r²SCAN ΔSCF run on a-In–Ga–Zn–O with cation ratio In:Ga:Zn = 1:4:1, Ga atom (with a share of the trapped electrons; neighbours O at 1.89, 1.95 and 1.95 Å; nearest metal Ga at 2.59 Å; 1.56 Å from the defect) at an O vacancy (charge 0; the missing O was bonded to 2 Ga and 1 Zn; nearest metals Ga at 1.5 Å, Ga at 1.6 Å, Zn at 2.2 Å, Zn at 3.6 Å and Zn at 3.6 Å) (remark: not checked against measurements; a learned potential made the glass) finished: ΔE_B(Ga 2p) with respect to the pristine-film Ga average = -0.05 eV
r²SCAN ΔSCF run on a-Ga-Zn-O (cation ratio Ga:Zn = 2:1), Ga atom (neighbours O at 1.87, 1.91, 1.98 and 2.00 Å; H at 1.68 Å; nearest metal Ga at 2.88 Å; 1.68 Å from the defect) at an O vacancy holding one H (charge +1; as H on metal; the missing O was bonded to 2 Ga and 1 Zn; nearest metals Ga at 1.7 Å, Zn at 1.8 Å, Ga at 3.0 Å, Zn at 3.3 Å and Ga at 3.5 Å) (remark: not checked against measurements; a learned potential made the glass; without the cell's charged background, about 0.2 eV higher per unit of positive charge) finished: ΔE_B(Ga 2p) with respect to the pristine-film Ga average = 0.07 eV
LAK ΔSCF on r²SCAN geometries run on a-In–Ga–Zn–O with cation ratio In:Ga:Zn = 2:3:1, Ga atom (with a share of the trapped electrons; neighbours O at 1.84, 1.92 and 1.93 Å; nearest metal In at 2.75 Å; 1.98 Å from the defect) at an O vacancy (charge 0; the missing O was bonded to 1 In, 1 Ga and 1 Zn; nearest metals In at 1.8 Å, Ga at 2.0 Å, Zn at 2.2 Å, In at 3.3 Å and In at 3.5 Å) (remark: not checked against measurements; a learned potential made the glass; includes a lasting rearrangement of the glass) finished: ΔE_B(Ga 2p) with respect to the pristine-film Ga average = -0.19 eV
r²SCAN ΔSCF run on amorphous Ga2O3, Ga atom (with a share of the trapped electrons; neighbours O at 1.88, 1.92 and 2.06 Å; nearest metal Ga at 2.54 Å; 1.38 Å from the defect) at an O vacancy holding one H (charge -1; as H on metal; the missing O was bonded to 3 Ga; nearest metals Ga at 1.4 Å, Ga at 1.5 Å, Ga at 2.6 Å, Ga at 2.8 Å and Ga at 3.4 Å) (remark: not checked against measurements; a learned potential made the glass; the structure isn't a minimum in HSE06; metals trap two of the electrons; without the cell's charged background, about 0.2 eV higher per unit of positive charge) finished: ΔE_B(Ga 2p) with respect to the pristine-film Ga average = -0.38 eV
HSE06 ΔSCF on r²SCAN geometries run on zinc-blende GaAs (F-43m), S on As's site next to Si on As's site, charge 0, atom: Ga with 1 Si at 2.37 Å, 2 As at 2.46 Å and 1 S at 2.54 Å, 2.4 Å from the defect (remark: such values missed their lab check, which had only other elements; one k-point can split like atoms by about 0.3 eV) finished: Ga 2p binding energy shift with respect to the pristine bulk = 0.03 eV
r²SCAN ΔSCF run on a-In-Ga-O (cation ratio In:Ga = 1:5), Ga atom (with a share of the trapped electrons; neighbours O at 1.86, 1.88 and 1.91 Å; nearest metal Ga at 2.38 Å; 1.92 Å from the defect) at an O vacancy holding one H (charge -1; as H on metal; the missing O was bonded to 3 Ga; nearest metals Ga at 1.4 Å, Ga at 1.9 Å, Ga at 2.0 Å, Ga at 3.2 Å and Ga at 3.5 Å) (remark: not checked against measurements; a learned potential made the glass; metals trap two of the electrons, and in HSE06 such forms are almost never as stable as charge +1; without the cell's charged background, about 0.2 eV higher per unit of positive charge) finished: ΔE_B(Ga 2p) with respect to the pristine-film Ga average = -0.86 eV
r²SCAN ΔSCF run on a-In-Ga-O (cation ratio In:Ga = 1:2), Ga atom (neighbours O at 1.81, 1.84, 1.85 and 1.85 Å; nearest metal In at 3.07 Å; 2.44 Å from the defect) at interstitial H (charge +1; as a hydroxyl; nearest metals Ga at 2.4 Å, In at 2.8 Å, Ga at 2.8 Å, In at 3.0 Å and Ga at 3.1 Å) (remark: not checked against measurements; a learned potential made the glass; without the cell's charged background, about 0.2 eV higher per unit of positive charge) finished: ΔE_B(Ga 2p) with respect to the pristine-film Ga average = 0.12 eV